First-principles data

Formula & Space group & Functional & Result \\
\hline
MnFe2Ni & Pmmm & MEAM (force field) & wavenumber of the lowest-lying optical phonon at the Brillouin zone centre (negative if imaginary) 37.36 cm^-1 \\
orthorhombic SnSi$_2$CGe$_2$ & Imm2 & PET-OMAD-S (machine-learned potential) & wavenumber of the lowest-lying optical phonon at the Brillouin zone centre (negative if imaginary) 63.08 cm^-1 \\
orthorhombic Zr$_2$Ti$_2$VN$_5$ & Imm2 & PET-OMat-S (machine-learned potential) & wavenumber of the lowest-lying optical phonon at the Brillouin zone centre (negative if imaginary) 97.85 cm^-1 \\
monoclinic YNbO$_4$ & P2$_1$ & PBEsol & wavenumber of the lowest-lying optical phonon at the Brillouin zone centre (negative if imaginary) 115.4 cm^-1; mean electronic dielectric constant ε$_∞$ 5.684; orientationally averaged refractive index in the long-wavelength limit 2.384 \\
monoclinic PdNiGe$_2$ & P2$_1$/m & PET-OMat-S (machine-learned potential) & wavenumber of the lowest-lying optical phonon at the Brillouin zone centre (negative if imaginary) 86.49 cm^-1 \\
orthorhombic Cr$_2$AsSb & Pmn2$_1$ & PET-OMat-S (machine-learned potential) & wavenumber of the lowest-lying optical phonon at the Brillouin zone centre (negative if imaginary) 57.31 cm^-1 \\
TiNiSi2 & Pmmn & PBEsol & wavenumber of the lowest-lying optical phonon at the Brillouin zone centre (negative if imaginary) 136.4 cm^-1 \\
Cd2HgSeTe2 & P3m1 & LDA & wavenumber of the lowest-lying optical phonon at the Brillouin zone centre (negative if imaginary) 22.21 cm^-1 \\
orthorhombic PdAuSn$_8$ & C222 & PBEsol & wavenumber of the lowest-lying optical phonon at the Brillouin zone centre (negative if imaginary) 38.84 cm^-1 \\
orthorhombic YSc$_2$N$_3$ & Immm & PBE & wavenumber of the lowest-lying optical phonon at the Brillouin zone centre (negative if imaginary) 112.7 cm^-1 \\
hexagonal RbC$_8$ & P6/mmm & MACE-MPA-0 (machine-learned potential) & wavenumber of the lowest-lying optical phonon at the Brillouin zone centre (negative if imaginary) -114.7 cm^-1 \\
orthorhombic Pd$_2$SnGe & Pmn2$_1$ & PET-MAD-S 1.6 (machine-learned potential) & wavenumber of the lowest-lying optical phonon at the Brillouin zone centre (negative if imaginary) 76.90 cm^-1 \\